Calculations on first intermediate, Cd-S oxidation of Cd(OH)(H₂O)₂-SH (CdS cluster) by Br₂, aq. (3 further explicit waters, etchant at 1 mol/L, multistep oxidation; at this point: with the bond whole and no new group other than water on the metal) with ωB97M-V/SMD//B3LYP-D4 yield a Cd-S Wiberg bond order (bond to the leaving group) of 0.15, an intrinsic atomic orbital charge on the central Cd of 1.54 e and an intrinsic atomic orbital charge on the leaving S of -0.23 e.